DFT-PBEsol predicts that SrCa3Y2Hf8Cu3Te6 in I4/mmm (compare: mixture) has a GGA-PBEsol atomic volume of 24.75 A^3/atom and an E_f (PBEsol) of -0.861 eV per atom. DFT-PBEsol gives Lu₁₅MgTi₇SbO₄₀ in P1 (compare: mixture) a GGA-PBEsol atomic volume of 13.75 A^3/atom and an E_f (PBEsol) of -3.279 eV per atom. DFT-PBEsol predicts that W4Mo4Re3Si22 in C2/m (compare: mixture) has a GGA-PBEsol atomic volume of 13.21 A^3/atom and an E_f (PBEsol) of -0.485 eV per atom. DFT-PBEsol gives Sc₂Os in I4/mmm (compare: mixture) a GGA-PBEsol atomic volume of 19.61 A^3/atom and an E_f (PBEsol) of -0.368 eV per atom. DFT-PBEsol gives Tb₂Br₃ in C2/m (compare: elements) (remark: 4f levels left out) a GGA-PBEsol atomic volume of 29.26 A^3/atom and an E_f (PBEsol) of -1.536 eV per atom. DFT-PBEsol predicts that ZrRhSb in Pnma (compare: structure) has a GGA-PBEsol atomic volume of 18.65 A^3/atom and an E_f (PBEsol) of -0.868 eV per atom. DFT-PBEsol gives BaSc₄Ru₂Sn in Cmcm (compare: mixture) a GGA-PBEsol atomic volume of 22.99 A^3/atom and an E_f (PBEsol) of -0.555 eV per atom. DFT-PBEsol gives Sm₃Y₂Pt₂Bi in I4̄2m (compare: mixture) (remark: 4f levels left out) a GGA-PBEsol atomic volume of 26.12 A^3/atom and an E_f (PBEsol) of -0.894 eV per atom.